Calculated properties

According to DFT-r2SCAN, Zn3Au2Nb (P4/mmm, #123) has an a-axis length of 2.874 Å and a lattice parameter c of 11.42 Å.